We ran r2SCAN+rVV10 on VW2Se4Te2 in P3m1 and found that its formation energy from the elements is -0.49 eV per atom.
When Li7Mn5O12 in P2/m (-1% biaxial strain in the (100) plane) is calculated with DFT-HSE06, the net spin moment is 0.50 μB/atom.
We ran DFT-r2SCAN on PtNi2Al3 in P4/mmm and found that its R at 589 nm is 38.30 %, its n(589 nm) is 2.428, its extinction coefficient at 589 nm is 1.997, its n(193 nm) is 1.996 and its extinction coefficient at 193 nm is 2.096.
We ran DFT-r2SCAN on GeZrF6 in Cmme and found that its median of the energy distribution of optical transitions is 9.534 eV.